Computed values

With HSE06@PBE, we obtain for H<sub>2</sub>Cd<sub>2</sub>SiO<sub>5</sub> [Imm2] (at the lattice parameters of H<sub>2</sub>Zn<sub>2</sub>SiO<sub>5</sub>) a computed minimum direct band gap of 3.874 eV.